compound  case  functional  remark  segregation energy from a substitutional site in bulk NiSi2 (negative if bound) (most stable site) [eV]
As substituting for Si at the Σ5 (210)[001] symmetric tilt grain boundary in fluorite NiSi2  Γ = 1/1.30 atoms/nm²  DFT (r2SCAN)  not checked against measurements  -0.70